Calculated properties

LAK on r2SCAN geometries predicts that an In atom (bonded to 4 O and 1 H; to 5 O without the defect; 1.88 Å from the defect) at an O vacancy holding one H (charge +1; as H on metal; the missing O was bonded to 2 In and 1 Zn; nearest metals In at 2.1 Å, In at 2.1 Å, Zn at 2.3 Å, Ga at 2.9 Å and Zn at 3.1 Å) in InGaZnO$_4$ in the amorphous phase (remark: such values missed their lab check, which had only other elements; a learned potential made the glass; the structure isn't a minimum in HSE06) has an indium-115 quadrupolar coupling C_Q of 279 MHz.